We ran DFT-r2SCAN on tetragonal Ti6Ga2C (titanium gallium carbide) in P4/mmm and found that its log moment slope with log volume is 2.21 and its hydrostatic bulk modulus is 136 GPa.